Task: estimate the DFT (r2SCAN) result for TaRuNi4 [F-43m].
Answer: density of electronic states g(E) within roughly 0.2 eV on either side of the Fermi level 0.945 states/eV per atom, spin polarisation of the electronic states near the Fermi level -26.02 %, Voigt–Reuss–Hill shear modulus 129.3 GPa, polycrystalline Young's modulus (Hill) 331.5 GPa, second-order elastic constant C$_{11}$ 417.3 GPa and second-order elastic constant C$_{12}$ 171.1 GPa

Task: estimate the PET-OMat-S (machine-learned potential) result for PdSe [Fm-3m] (remark: doubtful: it includes the strain energy of another functional's geometry).
Answer: ΔH$_f$ -0.20 eV/atom